TiPd7Cu4 (P-3m1), (10-10) surface, 3.7 Å film
functional: r2SCAN+SOC
remark: doubtful: it includes the strain energy of another functional's geometry
γ_surf: 1.80 J/m^2

ZrInTe (I4/mmm), (100) surface, 6.0 Å thick
functional: DFT-r2SCAN
γ_surf: 1.02 J/m^2